First-principles data

We ran DFT (PBEsol) on NaCuO [P4/mmm, tetragonal] and found that its calculated density is 4.051 g/cm^3, its mean distance to the closest neighbouring atom is 2.003 Å, its cell parameter a is 3.422 Å and its ⟨d⟩ from the Na site to its 2 NNs is 2.420 Å.
When In2GeSiO7 [Cm, monoclinic] is calculated with DFT (PBEsol), the calculated density is 5.351 g/cm^3, the mean distance to the closest neighbouring atom is 1.763 Å, the cell parameter a is 6.603 Å, the lattice parameter b is 8.770 Å, the c lattice constant is 4.848 Å and the lattice parameter β (conventional cell) is 102.0 degrees.
We ran r2SCAN meta-GGA on ZrS2 [I41/amd, tetragonal] and found that its calculated density is 3.573 g/cm^3, its mean distance to the closest neighbouring atom is 2.543 Å, its cell parameter a is 5.081 Å, its c lattice constant is 11.19 Å and its minimum nearest-neighbour distance for Zr is 2.543 Å. In experiments on ZrS2 (hexagonal, P-3m1), the density is 3.82 g/cm³ (298 K).
We ran PBE+D3(BJ) on MoSSe [P-3m1, trigonal] (P-3m1 ordering, 25% unlike pairs) and found that its calculated density is 6.205 g/cm^3, its mean distance to the closest neighbouring atom is 2.444 Å, its cell parameter a is 3.212 Å and its c lattice constant is 24.80 Å.
We ran DFT (PBE) on Co3NiFe4 [Im-3m, cubic] (-1.5% uniaxial deformation along [001]) and found that its calculated density is 8.281 g/cm^3, its mean distance to the closest neighbouring atom is 2.463 Å, its shortest Co–neighbor distance in the first coordination shell is 2.463 Å, its longest Co bond length in the first coordination shell is 2.463 Å and its ⟨ε_⊥⟩ is 0.680 %.
When LaRu4P12 [Im-3, cubic] (+0.5% uniaxial deformation along [001]) is calculated with r2SCAN meta-GGA, the calculated density is 5.736 g/cm^3, the mean distance to the closest neighbouring atom is 2.358 Å, the shortest Ru–neighbor distance in the first coordination shell is 2.364 Å, the longest Ru bond length in the first coordination shell is 2.370 Å and the ⟨ε_⊥⟩ is -0.122 %.
We ran DFT (PBEsol) on B2 MnPd [Pm-3m, cubic] (ε_biax = +1% in the (001) plane) and found that its calculated density is 9.542 g/cm^3, its mean distance to the closest neighbouring atom is 2.633 Å, its shortest Mn–neighbor distance in the first coordination shell is 2.633 Å, its longest Mn bond length in the first coordination shell is 2.633 Å and its strain along the (001) plane normal is -2.977 %.
We ran rev-vdW-DF2 on NbSn3S7Se [P3m1, trigonal] and found that its calculated density is 4.610 g/cm^3, its mean distance to the closest neighbouring atom is 2.576 Å, its cell parameter a is 3.626 Å, its c lattice constant is 23.80 Å and its ⟨d⟩ from the Nb site to its 6 NNs is 2.534 Å.